When monoclinic In₂SnBi₂ (C2/m, #12) is calculated with r2SCAN+rVV10, the density of states at the Fermi level is 0.42 per eV per atom.